{"compound": "AlRh", "space_group": "Pm-3m", "system": "O atoms dispersed at random in the lattice interstices, 2.8 per 100 lattice sites", "method": "r²SCAN on PBEsol geometries", "electronic density of states at the Fermi energy, N(E_F) [states/(eV atom)]": 0.23}
{"compound": "standard-density a-SiO2 network prepared by the bond-switch technique", "system": "reaction Si-O + HF → Si-F + H-O of one molecule with one Si-O bond, at one 1.62 Å bond picked for a low transition state, with the attacked Si bonded to 4 O, and the leaving O to 2 Si at an angle of 122° to the bond, before the molecule comes", "method": "r²SCAN+rVV10", "remark": "the glass is a bond-switching model", "Bader charge on the attacked Si atom [e]": 3.26, "net atomic charge of the leaving O from Bader analysis [e]": -1.61}
{"compound": "process e⁻ + Sb(NH2)3 → Sb(NH2)2 + NH2⁻ (dissociative attachment, gas phase)", "method": "B2GP-PLYP-D3(BJ)//ωB97X-D3(BJ)", "remark": "not checked against measurements", "thermodynamic threshold energy at 0 K [eV]": 2.24}
{"compound": "surface reaction Al(CH3)2_ads → Al(CH3)_ads + CH3_ads on Al3Ta(110), Al termination", "method": "rev-vdW-DF2", "remark": "this method puts whole depositions too far uphill", "reaction energy E_rxn, non-interacting separate adsorbates [eV]": 0.30}
{"compound": "InGaZnO4 (amorphous, quench rate = 270 K/ps)", "system": "Zn atom (bonded to 5 O; 3.74 Å from the defect) at interstitial H (charge -1; as a hydroxyl; nearest metals Zn at 2.6 Å, In at 2.6 Å, In at 2.7 Å, Ga at 3.0 Å and In at 3.4 Å)", "method": "HSE06 on r²SCAN geometries", "remark": "such values missed their lab check; a learned potential made the glass; metals trap two of the electrons, and in HSE06 such forms are almost never as stable as charge +1", "zinc-67 quadrupolar coupling C_Q [MHz]": 19.8}
{"compound": "the gas-phase reaction Hf(iPr)Cl3 → HfHCl3 + propene", "method": "ωB97M(2)//PBE0-D3(BJ)", "remark": "not checked against measurements", "ΔrH(298 K) [kJ/mol]": 126.8}
{"compound": "gaseous Ni(C2H4)(CO)2", "system": "name: dicarbonyl(ethylene)nickel", "method": "ωB97M-V//ωB97X-D3(BJ)", "remark": "not checked against measurements; the double hybrid and the other functionals disagree", "VIE [eV]": 7.89, "ionization energy (adiabatic) [eV]": 7.36}
{"compound": "bimolecular gas-phase exchange RhCl(CO)2 + Zn(C2H5)2 → Rh(C2H5)(CO)2 + Zn(C2H5)Cl", "method": "collision theory for hard spheres 5 Å across", "remark": "not checked against measurements; no saddle was found, and the real rate may be far lower; one step's saddle wasn't found in DFT", "upper bound on log10(k_∞/cm³ molecule⁻¹ s⁻¹) at 100 °C": -9.6, "upper bound on log10(k_∞/cm³ molecule⁻¹ s⁻¹) at 200 °C": -9.5, "upper bound on log10(k_∞/cm³ molecule⁻¹ s⁻¹) at 300 °C": -9.5, "upper bound on log10(k_∞/cm³ molecule⁻¹ s⁻¹) at 400 °C": -9.5}
{"compound": "RuH2(PF3)4* → RuH2(PF3)3* + PF3* on CO-precovered Ru(0001) (5.7 CO/nm²)", "system": "1.59 nm² cell", "method": "RPBE//rev-vdW-DF2", "remark": "further bonds break past the saddle; the top lies below the separated reactants or products", "E_a of the reverse step, with the products adsorbed apart as the reference [eV]": 2.15, "transition-state energy referenced to the vapor-phase reactant [eV]": 1.90}
{"compound": "amorphous Al2O3 with 7.2 OH per nm²", "system": "C atom (bonded to 3 H and Al) of intact adsorbed AlMeCl2, coverage 0.90 per nm²", "method": "PBEsol ΔSCF on r²SCAN+rVV10 geometries", "remark": "its lab check passed, but had no case like this; one small patch, and a learned potential made the glass; the surface is metastable, as it has a lower form", "C 1s core ionization energy (relative to the vacuum level of the surface with no adsorbate, calibrated using one experimental peak) [eV]": 288.81}
{"compound": "O_i at the asymmetric Σ27 GB of fcc Cu, (1 -4 1)/(-11 -4 5), θ = 35.4°", "system": "site ranked 3 of 91 from the most stable by a learned potential, 1.23 solute atoms per nm²", "method": "r2SCAN", "minimum O-Cu distance [Å]": 1.96, "q_Bader(O solute) [e]": -1.13, "volume of the Voronoi polyhedron around the O solute [Å^3]": 9.8}
{"compound": "zinc-blende ZnSe", "space_group": "F-43m", "system": "Al_Zn, in the growth that favours it most, with chemical potentials relative to the elements of -0.07 eV for Al and 0 eV for Zn", "method": "r²SCAN with HSE06 band edges + a hydrogenic model with r²SCAN's band mass", "remark": "not checked against measurements", "defect formation energy at the valence band maximum (q = 0) [eV]": 0.87}
{"compound": "ullmannite-type PdSbS", "space_group": "P213", "system": "r2SCAN structure", "method": "r²SCAN + spin-orbit coupling", "specific Sharvin conductance, (001) plane [×10¹⁵ S/m²]": 0.220, "specific Sharvin conductance, (110) plane [×10¹⁵ S/m²]": 0.215, "specific Sharvin conductance, (111) plane [×10¹⁵ S/m²]": 0.214}
{"compound": "P21/c HfO2 with 3.12% of the cations replaced by Pb, charge-balanced by O vacancies at 1.56% site concentration", "system": "stress-free, one quasi-random Hf31PbO63 cell", "method": "HSE06", "remark": "not checked against measurements", "direction-averaged optical permittivity": 4.33}
{"compound": "thiophene adsorbed on bare α-MoO3(010)", "system": "coverage 0.77 per nm², intact", "method": "rev-vdW-DF2//r²SCAN+rVV10", "remark": "not checked against measurements; the gap nearly closes, so it's sensitive to the cell and method", "adsorption energy, negative when adsorption is favourable [eV]": -0.30}
{"compound": "gas-phase dissociative electron attachment e⁻ + TeCl(NMe2) → TeCl⁻ + NMe2", "method": "B2GP-PLYP-D3(BJ)//ωB97X-D3(BJ)", "remark": "not checked against measurements", "thermodynamic threshold energy at 0 K [eV]": -0.26}